{"formula": "wurtzite-derived Zn2PN3", "xc": "rVV10", "volume [Å³/atom]": 11}